{"compound": "Ba2ZrSnO6", "space_group": "Fm-3m", "method": "PBEsol", "remark": "without LO-TO splitting", "highest optical phonon frequency at Γ [cm^-1]": 770}
{"compound": "RhIn2", "space_group": "Cmc21", "method": "r2SCAN", "formation energy [eV per atom]": -0.37}
{"compound": "MoTiCN", "space_group": "P4mm", "method": "MACE-MPA-0 (machine-learned potential)", "minimum optical phonon frequency ω_min at the Γ point (imaginary modes negative) [cm^-1]": 92.35}
{"compound": "MoHf3N4", "space_group": "Pmm2", "method": "HSE06", "density of states within about 0.2 eV of the Fermi energy [states/eV per atom]": 0.276}